First-principles data

According to r²SCAN, orthorhombic SmF3 has a bulk over shear modulus of 2.25, a longitudinal sound speed of 5.48 km/s, a transverse sound speed of 2.90 km/s, a mean sound speed of 3.24 km/s, a Debye temperature of 412 K and a minimum lattice thermal conductivity of 1.1 W/(m K). According to r²SCAN, MgNb4Pt5 (P4/mmm) (remark: metallic, and in good metals electrons carry most of the heat) has a bulk over shear modulus of 1.90, a longitudinal sound speed of 5.10 km/s, a transverse sound speed of 2.84 km/s, a mean sound speed of 3.16 km/s, a Debye temperature of 373 K and a minimum lattice thermal conductivity of 0.94 W/(m K). According to r²SCAN+U+rVV10, CsCrCl3 (C2/c) has a bulk over shear modulus of 2.07, a longitudinal sound speed of 3.00 km/s, a transverse sound speed of 1.63 km/s, a mean sound speed of 1.81 km/s, a Debye temperature of 179 K and a minimum lattice thermal conductivity of 0.38 W/(m K). According to r²SCAN, CeNiSi (I41md) (remark: metallic, and in good metals electrons carry most of the heat) has a bulk over shear modulus of 3.16, a longitudinal sound speed of 4.53 km/s, a transverse sound speed of 2.14 km/s, a mean sound speed of 2.41 km/s, a Debye temperature of 269 K and a minimum lattice thermal conductivity of 0.69 W/(m K). At the r²SCAN level, Mg3Ru2ZnSn3 (P-62m) (remark: metallic, and in good metals electrons carry most of the heat) shows a bulk over shear modulus of 2.06, a longitudinal sound speed of 4.82 km/s, a transverse sound speed of 2.62 km/s, a mean sound speed of 2.92 km/s, a Debye temperature of 333 K and a minimum lattice thermal conductivity of 0.82 W/(m K). At the r²SCAN level, Ti2Zn2C (R-3m) (remark: metallic, and in good metals electrons carry most of the heat) shows a bulk over shear modulus of 3.07, a longitudinal sound speed of 5.37 km/s, a transverse sound speed of 2.56 km/s, a mean sound speed of 2.88 km/s, a Debye temperature of 356 K and a minimum lattice thermal conductivity of 1.0 W/(m K). According to r²SCAN, Sc2Ru5SiB2 (P4/mbm) (remark: metallic, and in good metals electrons carry most of the heat) has a bulk over shear modulus of 2.11, a longitudinal sound speed of 6.84 km/s, a transverse sound speed of 3.68 km/s, a mean sound speed of 4.11 km/s, a Debye temperature of 524 K and a minimum lattice thermal conductivity of 1.4 W/(m K). According to r²SCAN, CaMg2Ag2Sn2 (R-3m) (remark: metallic, and in good metals electrons carry most of the heat) has a bulk over shear modulus of 1.81, a longitudinal sound speed of 3.95 km/s, a transverse sound speed of 2.23 km/s, a mean sound speed of 2.48 km/s, a Debye temperature of 259 K and a minimum lattice thermal conductivity of 0.58 W/(m K). According to r²SCAN, BaAgScF6 (P-31c) has a bulk over shear modulus of 4.00, a longitudinal sound speed of 4.02 km/s, a transverse sound speed of 1.74 km/s, a mean sound speed of 1.97 km/s, a Debye temperature of 223 K and a minimum lattice thermal conductivity of 0.61 W/(m K). According to r²SCAN, Ru-1212 (Sr2GdCu2RuO8) (P4/mmm) has a bulk over shear modulus of 2.02, a longitudinal sound speed of 6.09 km/s, a transverse sound speed of 3.32 km/s, a mean sound speed of 3.71 km/s, a Debye temperature of 480 K and a minimum lattice thermal conductivity of 1.3 W/(m K). At the r²SCAN level, RhAu2Zn6 (C2/m) (remark: metallic, and in good metals electrons carry most of the heat) shows a bulk over shear modulus of 3.50, a longitudinal sound speed of 4.08 km/s, a transverse sound speed of 1.85 km/s, a mean sound speed of 2.09 km/s, a Debye temperature of 255 K and a minimum lattice thermal conductivity of 0.73 W/(m K). According to r²SCAN, CaIrPtGa2 (P4/nmm) (remark: metallic, and in good metals electrons carry most of the heat) has a bulk over shear modulus of 3.93, a longitudinal sound speed of 4.01 km/s, a transverse sound speed of 1.75 km/s, a mean sound speed of 1.97 km/s, a Debye temperature of 222 K and a minimum lattice thermal conductivity of 0.60 W/(m K). According to r²SCAN, Pt2CuGe (Cmcm) (remark: metallic, and in good metals electrons carry most of the heat) has a bulk over shear modulus of 3.49, a longitudinal sound speed of 4.23 km/s, a transverse sound speed of 1.93 km/s, a mean sound speed of 2.17 km/s, a Debye temperature of 261 K and a minimum lattice thermal conductivity of 0.74 W/(m K). At the r²SCAN level, Mo5Sb4 (I4/m) (remark: metallic, and in good metals electrons carry most of the heat) shows a bulk over shear modulus of 1.97, a longitudinal sound speed of 4.72 km/s, a transverse sound speed of 2.60 km/s, a mean sound speed of 2.90 km/s, a Debye temperature of 319 K and a minimum lattice thermal conductivity of 0.75 W/(m K). According to r²SCAN, Hf2Zn3Ga (Fmmm) (remark: metallic, and in good metals electrons carry most of the heat) has a bulk over shear modulus of 1.46, a longitudinal sound speed of 4.80 km/s, a transverse sound speed of 2.87 km/s, a mean sound speed of 3.18 km/s, a Debye temperature of 372 K and a minimum lattice thermal conductivity of 0.90 W/(m K). According to r²SCAN, Ca(AsF6)F (P-1) has a bulk over shear modulus of 2.46, a longitudinal sound speed of 4.27 km/s, a transverse sound speed of 2.19 km/s, a mean sound speed of 2.46 km/s, a Debye temperature of 315 K and a minimum lattice thermal conductivity of 0.89 W/(m K). According to r²SCAN, Pd2O3 (C2/m) has a bulk over shear modulus of 2.92, a longitudinal sound speed of 5.88 km/s, a transverse sound speed of 2.85 km/s, a mean sound speed of 3.21 km/s, a Debye temperature of 425 K and a minimum lattice thermal conductivity of 1.3 W/(m K). At the r²SCAN level, Pt9GaSn2 (P4/mmm) (remark: metallic, and in good metals electrons carry most of the heat) shows a bulk over shear modulus of 3.19, a longitudinal sound speed of 4.23 km/s, a transverse sound speed of 1.99 km/s, a mean sound speed of 2.24 km/s, a Debye temperature of 266 K and a minimum lattice thermal conductivity of 0.72 W/(m K). At the r²SCAN level, CaAs2O6 (P-31m) shows a bulk over shear modulus of 1.83, a longitudinal sound speed of 7.08 km/s, a transverse sound speed of 3.98 km/s, a mean sound speed of 4.43 km/s, a Debye temperature of 584 K and a minimum lattice thermal conductivity of 1.6 W/(m K). According to r²SCAN, LaAg2SnSi (I4mm) (remark: metallic, and in good metals electrons carry most of the heat) has a bulk over shear modulus of 1.86, a longitudinal sound speed of 4.37 km/s, a transverse sound speed of 2.45 km/s, a mean sound speed of 2.72 km/s, a Debye temperature of 289 K and a minimum lattice thermal conductivity of 0.65 W/(m K). At the r²SCAN+rVV10 level, C8H4KNO2 (P21/c) shows a bulk over shear modulus of 2.15, a longitudinal sound speed of 3.80 km/s, a transverse sound speed of 2.04 km/s, a mean sound speed of 2.27 km/s, a Debye temperature of 303 K and a minimum lattice thermal conductivity of 0.88 W/(m K). According to r²SCAN, SrAuGa3 (Cmcm) (remark: metallic, and in good metals electrons carry most of the heat) has a bulk over shear modulus of 2.24, a longitudinal sound speed of 3.75 km/s, a transverse sound speed of 1.98 km/s, a mean sound speed of 2.22 km/s, a Debye temperature of 239 K and a minimum lattice thermal conductivity of 0.56 W/(m K). At the r²SCAN level, HoRuB4 (Pbam) (remark: metallic, and in good metals electrons carry most of the heat) shows a bulk over shear modulus of 1.23, a longitudinal sound speed of 7.60 km/s, a transverse sound speed of 4.75 km/s, a mean sound speed of 5.24 km/s, a Debye temperature of 723 K and a minimum lattice thermal conductivity of 2.0 W/(m K). At the r²SCAN level, SrCu3O4 (P4/mmm) shows a bulk over shear modulus of 2.15, a longitudinal sound speed of 5.48 km/s, a transverse sound speed of 2.94 km/s, a mean sound speed of 3.28 km/s, a Debye temperature of 413 K and a minimum lattice thermal conductivity of 1.1 W/(m K).